compound  space group  method  result
Ca2MgPd4As3  P-4m2  r2SCAN  mean Bader basin volume (Ca) 13.9 Å³; mean Bader basin volume (Mg) 6.2 Å³; mean Bader basin volume (Pd) 22.3 Å³; mean Bader basin volume (As) 22.3 Å³
CrRb$_{2}$I$_{6}$  Fm$\bar{3}$m  r2SCAN+U+rVV10  mean Bader basin volume (Rb) 29.8 Å³; mean Bader basin volume (Cr) 11.4 Å³; mean Bader basin volume (I) 46.1 Å³